Si(110) with H termination away from the reaction site, reaction GeH3CH3(g) → GeH2CH3* + H* (dissociative adsorption) at two bonded surface atoms (bare Si and bare Si), 1.25 nm² cell by HSE06-D3(BJ)//r2SCAN+rVV10 with a ωB97M-V cluster correction (remark: not checked against measurements) -> adsorption energy of the reactant before it reacts (negative values mean binding) -0.60 eV, overall reaction energy, from the separated reactants to the product -2.49 eV
clean Ir(111), Ga atom (bonded to 3 Cl, and to Ir of the surface) of intact adsorbed GaCl3, coverage 0.98 per nm² by r2SCAN+rVV10 (remark: at best metastable, as a reacted form is lower) -> length of the shortest gallium–chlorine bond 2.13 angstrom, maximum Ga–Cl bond length 2.37 angstrom, length of the Ga-Ir bond to the substrate 2.41 angstrom, height above the topmost non-hydrogen atom of the adsorbate-free surface 2.4 angstrom
InGaZnO<sub>4</sub> (amorphous, low density, 5.24 g/cm³), Ga atom (bonded to 4 O; 2.96 Å from the defect) at an O vacancy holding one H (charge +1; as H on metal; the missing O was bonded to 2 In and 1 Ga; nearest metals In at 2.0 Å, Ga at 2.0 Å, In at 2.1 Å, Ga at 3.0 Å and In at 3.5 Å) by HSE06 on r2SCAN geometries (remark: such values missed their lab check; a learned potential made the glass) -> ⁷¹Ga quadrupole coupling constant (C_Q) 16.4 MHz
β-Si3N4 (P63/m), interstitial O, charge -2, no free-carrier scattering, 1e20 defects/cm³, averaged over directions by r2SCAN + T-matrix and Boltzmann transport (remark: this method missed its lab check on dopants that give free carriers; the defect's scattering is probably a little low; this method makes the pure crystal's conductivity far too high; a defect's relative effect may be much too large) -> lattice thermal conductivity reduction at 300 K 45 %
clean Mo(110), surface Mo atom (bonded to 10 Mo, and to C of the adsorbate; level with the adsorbate-free surface's top heavy atom; one of 6 alike) beside reacted InMe3 (split into CH3In (on Mo) and 2 × CH3 (on Mo)), coverage 0.89 per nm² by r2SCAN+rVV10 (remark: other products may be lower) -> shortest Mo–Mo bond 2.66 angstrom, length of the longest molybdenum–molybdenum bond 3.18 angstrom, Mo(surface)-C(adsorbate) bond distance 2.43 angstrom
bare Cu(111), tricarbonyl(trimethylenemethane)ruthenium adsorbed on a full inhibitor layer of pivalic acid (bound by tBuCOOH → C5H9O2* + ½ H2; 3.4 per nm²), less one molecule per cell,, 1.48 nm² cell by rev-vdW-DF2//r2SCAN+rVV10 (remark: not checked against measurements; the inhibitors move aside, over an unknown barrier) -> molecular adsorption energy, E(surface + molecule) − E(surface) − E(molecule) -0.32 eV
amorphous In-Ga oxide (In:Ga = 1:1), O atom (bonded to 1 In and 2 Ga at 1.88 to 2.14 Å), defect-free, quenched sample 2 by r²SCAN (remark: such values missed their lab check; a learned potential made the glass) -> electric quadrupole coupling constant C_Q of the O-17 nucleus 4.65 MHz, asymmetry parameter η of the electric field gradient tensor 0.42
α-cristobalite SiO2(101) with 4.9 single silanols per nm², etch step (*O)3ZrF + HCl(g) → (*O)2ZrClF···*OH (HCl adding across the Zr-O back bond; Zr in place of the reacting Si atom), 1.63 nm² cell by r2SCAN+rVV10 (remark: this method missed its lab check on barriers; a lower adsorbed state, with the proton already passed, may exist) -> E<sub>act</sub> (adsorbed reactants → TS) 0.22 eV
W-doped Ru(0001)/bcc Ta(110) coincidence interface, one solute atom per 0.76 nm², matched at 6:5 surface cells, rotated by 19.5°, Ta strained by 0.2% and -1.8% by r²SCAN (remark: not checked against measurements; an idealized interface, with no sites tried inside the Ta; the conductor would break within itself first) -> FS segregation energy on the Ta side of the fracture (reference: substitutional solute in bulk Ru, negative = bound) 2.09 eV
Sn-substituted Pca2₁ HfO<sub>2</sub>, 6.25% of cation sites, stress-free, one quasi-random Hf30Sn2O64 cell, single domain, axis 1 the long one and 3 along the polarization as counted from fluorite by HSE (remark: not checked against measurements) -> piezoelectric modulus e<sub>33</sub> -1.76 C/m2, piezoelectric modulus e<sub>31</sub> -2.74 C/m2, piezoelectric modulus e<sub>32</sub> -1.71 C/m2, piezoelectric modulus e<sub>15</sub> -0.46 C/m2, piezoelectric modulus e<sub>24</sub> 0.43 C/m2
elementary step CH<sub>3</sub>CH* + * → CH<sub>3</sub>* + CH* on tetragonal MoSi<sub>2</sub>(112) with Si termination by r2SCAN+rVV10//rev-vdW-DF2 (remark: the same calculation in rev-vdW-DF2 missed its lab check) -> intrinsic activation energy of the surface step, from the adsorbed reactant 1.89 eV
reaction Ti(CH3CH(CH3)O)(NH)* → Ti(CH3CH(CH3)O)* + NH* on N/Ti-terminated TiN(100) by optB88-vdW//rev-vdW-DF2 (remark: the same calculation in rev-vdW-DF2 missed its lab check) -> intrinsic activation energy of the surface step, from the adsorbed reactant 2.78 eV
Cr-substituted polar orthorhombic ZrO<sub>2</sub> with Cr on 12.5% of cation sites and 3.12% of the O sites vacant to compensate it, stress-free, one quasi-random Zr28Cr4O62 cell by LDA (remark: not checked against measurements) -> unit-cell dimension a 5.175 angstrom, cell parameter b 4.983 angstrom, unit-cell parameter c 5.023 angstrom
TaCl<sub>3</sub>(OSiH<sub>3</sub>) + Cl⁻ channel of DEA to gaseous TaCl<sub>4</sub>(OSiH<sub>3</sub>) by B2GP-PLYP-D3(BJ)//ωB97X-D3(BJ) (remark: not checked against measurements) -> thermochemical onset at 0 K 0.46 eV
one Ag atom filling a single Ta vacancy 1.2 Å beneath the Si-terminated (10-12) facet of TaSi<sub>2</sub>, Ag relaxes off the site by BEEF-vdW on rescaled rev-vdW-DF2 geometries (remark: the same calculation in rev-vdW-DF2 missed its lab check on pure metals) -> reaction energy ΔE for host + Ag(s) → Ag-substituted host + Ta(s) 1.85 eV, seg. energy (ref. like site at depth 4.2 Å, negative favors this site) -2.05 eV
bare Ru(0001) versus amorphous SiO2 with 4.1 Si-CH3 per nm², initial uptake of tricarbonyl(trimethylenemethane)ruthenium after the inhibitor aniline (100 Pa; a layer with a one-molecule gap in each cell wherever it stays), precursor at 10 Pa by transition-state theory on optB88-vdW//r2SCAN+rVV10 (no better than guessing on published processes) (remark: r2SCAN+rVV10 missed its lab check on sticking probabilities; first steps on ideal surfaces, not a film's selectivity; one patch of a glass that a learned potential made; the slab may have a lower form; this approach missed its lab check on selectivity; uptake on Ru(0001) may be too high; uptake on methylated SiO2 is rough) -> log10 of the uptake rate on Ru(0001) over that on methylated SiO2 (150 °C) 15.5, log10 of the uptake rate on Ru(0001) over that on methylated SiO2 (250 °C) 12.9, log10 of the uptake rate on Ru(0001) over that on methylated SiO2 (350 °C) 11.2